DFT results

| Formula | Space group | System | Theory | Remark | Result |
|---|---|---|---|---|---|
| intermetallic SrMgIrGa | R3m | fixed SrMgNiGa cell | rVV10 | doubtful | average band velocity magnitude at E$_F$ 4.555 10⁵ m/s |
| RuCuAl2 | R3m | - | r2SCAN meta-GGA | doubtful | average band velocity magnitude at E$_F$ 5.158 10⁵ m/s |
| intermetallic CaCd$_2$In | Fm$\bar{3}$m | - | r2SCAN meta-GGA | doubtful | average band velocity magnitude at E$_F$ 10.93 10⁵ m/s |
| Sr2CuGa | R3m | - | DFT (PBEsol) | doubtful | average band velocity magnitude at E$_F$ 2.796 10⁵ m/s |
| intermetallic PdNiAuIn | Pmmm | (001) biaxial strain, ε = -1% | DFT (PBEsol) | doubtful | average band velocity magnitude at E$_F$ 4.121 10⁵ m/s |
| PtRhIn2 | P4/mmm | - | r2SCAN meta-GGA | doubtful | average band velocity magnitude at E$_F$ 7.044 10⁵ m/s |
| intermetallic Ni$_2$AgIn | P4/mmm | - | DFT (PBEsol) | doubtful | average band velocity magnitude at E$_F$ 4.324 10⁵ m/s |
| intermetallic MgIn$_3$ | Pm$\bar{3}$m | - | SCAN | doubtful | average band velocity magnitude at E$_F$ 13.42 10⁵ m/s |
| V$_2$CuSi (vanadium copper silicide) | P4/mmm | fixed V$_2$CuAl cell | LDA (VWN) | doubtful | average band velocity magnitude at E$_F$ 3.592 10⁵ m/s |
| intermetallic Ni$_2$AuIn | P4/mmm | - | optB88-vdW | doubtful | average band velocity magnitude at E$_F$ 3.710 10⁵ m/s |
| ordered Ti$_{0.5}$Zr$_{0.5}$ | P2$_1$/m | fixed TiTa cell | MS1 | doubtful | average band velocity magnitude at E$_F$ 2.588 10⁵ m/s |
| intermetallic MgCu$_2$Sn | P4/mmm | - | r2SCAN meta-GGA | doubtful | average band velocity magnitude at E$_F$ 10.65 10⁵ m/s |
| Sc2ZrMg | Pmmm | - | HSE06 hybrid DFT | - | average band velocity magnitude at E$_F$ 2.515 10⁵ m/s |
| NiAs-type ScTe | P63/mmc | - | HISS | doubtful | average band velocity magnitude at E$_F$ 5.078 10⁵ m/s |
| intermetallic NbZn | P2$_1$/m | fixed MoZn cell | DFT (PBEsol) | doubtful | average band velocity magnitude at E$_F$ 3.754 10⁵ m/s |
| intermetallic TaPd$_2$ | Immm | +3.6% (001) biaxial strain, out-of-plane dimension fixed | HSE06 hybrid DFT | - | average band velocity magnitude at E$_F$ 5.656 10⁵ m/s; energy difference ΔE with respect to the unstrained lattice 57.38 meV atom⁻¹; ⟨σ$_∥$⟩ (tension positive) 15.03 GPa |
| hexagonal close-packed iridium | - | - | HSE06 hybrid DFT | doubtful | average band velocity magnitude at E$_F$ 6.976 10⁵ m/s |
| alpha-ditantalum carbide | P$\bar{3}$m1 | - | HSEsol | doubtful | average band velocity magnitude at E$_F$ 4.715 10⁵ m/s |
| intermetallic Zn$_3$Al | P$\bar{6}$m2 | - | WC | doubtful | average band velocity magnitude at E$_F$ 9.610 10⁵ m/s |
| intermetallic NbVPd$_2$ | P4/mmm | - | rMS-RPBEl | doubtful | average band velocity magnitude at E$_F$ 4.043 10⁵ m/s |
| intermetallic Sc$_2$AuIn | P4/mmm | pressure: 1 GPa | DFT-LDA | doubtful | average band velocity magnitude at E$_F$ 3.225 10⁵ m/s |
| intermetallic BaCu$_3$ | R$\bar{3}$m | fixed BaPt$_3$ cell | vdW-DF-cx | doubtful | average band velocity magnitude at E$_F$ 5.552 10⁵ m/s |
| VWNbRu | F-43m | - | r2SCAN meta-GGA | doubtful | average band velocity magnitude at E$_F$ 2.784 10⁵ m/s |
| intermetallic PdAg$_3$ | Pm$\bar{3}$m | - | r2SCAN meta-GGA | - | average band velocity magnitude at E$_F$ 9.818 10⁵ m/s; direction-averaged Drude plasma frequency 7.415 eV; product of resistivity and electron mean free path, averaged over directions 9.997 10⁻¹⁶ Ω m² |
| intermetallic RuCu$_3$ | P$\bar{6}$m2 | - | vdW-DF-C09 | doubtful | average band velocity magnitude at E$_F$ 4.549 10⁵ m/s |
| intermetallic Ta$_2$NbIn | P4/mmm | fixed Zr$_2$NbIn cell | vdW-DF-cx | doubtful | average band velocity magnitude at E$_F$ 3.301 10⁵ m/s |
| L12 Cu$_3$Pt | - | - | DFT (PBEsol) | doubtful | average band velocity magnitude at E$_F$ 4.964 10⁵ m/s |
| intermetallic Au$_3$Li | P4/mmm | fixed Au$_3$Zn cell | r²SCAN+SOC | doubtful | average band velocity magnitude at E$_F$ 9.024 10⁵ m/s |
| CuAg3 | Pm-3m | on the lattice of PdAg3 | rMS-RPBEl | doubtful | average band velocity magnitude at E$_F$ 9.827 10⁵ m/s |
| B2 MnPd | Pm$\bar{3}$m | (110) biaxial strain, ε = +1% | mBEEF | not the ground state; doubtful | average band velocity magnitude at E$_F$ 5.419 10⁵ m/s |
| intermetallic YZr$_2$Al | P4/mmm | - | optPBE-vdW | doubtful | average band velocity magnitude at E$_F$ 2.271 10⁵ m/s |
| Y$_2$InS (yttrium indium sulfide) | R$\bar{3}$m | fixed Sc$_2$InS cell | DFT (PBEsol) | doubtful | average band velocity magnitude at E$_F$ 4.197 10⁵ m/s |